Calculated properties

Within HSE06 (relaxed in HSE06) + transition-state theory with r²SCAN prefactors, hydrogen interstitial (H_i) in amorphous SnO2 (156-atom model no. 2) (remark: a learned potential made the glass; the activation energy is too high, to judge by measurements on In-Ga-Zn oxides) is found to have a base-10 logarithm of the defect diffusivity in cm²/s at 100 °C in the +1 charge state of -22.3, a base-10 logarithm of the defect diffusivity in cm²/s at 200 °C in the +1 charge state of -17.8, a base-10 logarithm of the defect diffusivity in cm²/s at 300 °C in the +1 charge state of -14.8 and a base-10 logarithm of the defect diffusivity in cm²/s at 400 °C in the +1 charge state of -12.7.